DFT results

At the Kwant, on bands from HSE06 with spin-orbit coupling level, AgInGeSe4 in I-4 shows a forward peak current density of the tunnel junction of 2.3 log₁₀ of A/cm², a zero-bias tunneling resistance of -3.8 log₁₀ of Ω cm² and a tunneling current density at 0.3 V reverse bias of 4.1 log₁₀ of A/cm².
At the r²SCAN, harmonic level, V5P2N in Pbam (element: V) shows an RMS displacement of V along one axis at 298 K (r2SCAN) of 0.059 Å.
According to r²SCAN+rVV10, Ag3PTe4 in Pmn21 has a formation energy per atom of 0.04 eV per atom.
At the DFT-PBEsol level, CaAl2Ge2 in P-3m1, no. 164 shows a square-wire resistivity ρ (w = 8 nm, T = 300 K) of 99.2 μΩ-cm.
At the Boltzmann equation in r²SCAN+U level, Ba3Fe2TiO8 in Ama2, no. 40 shows an off-diagonal share of the phonon thermal conductivity at 300 K in an r2SCAN+U BTE calculation of 25.20 % and a mean relative phonon linewidth at 300 K (r2SCAN+U) of 3.5 %.
According to DFT-r2SCAN, V6MnGe in Pm-3, no. 200 has a shear modulus G of 102 GPa and a modulus of elasticity of 254 GPa.
At the r²SCAN+rVV10 level, Li3Mg4Ga in R-3m, no. 166 shows an average volume per atom of 18.8 Å³/atom.
At the DFT-r2SCAN level, Ag2CdGeS4(101) in I-4, no. 82 (remark: may be polar) shows a γ_surf of 0.41 J m⁻².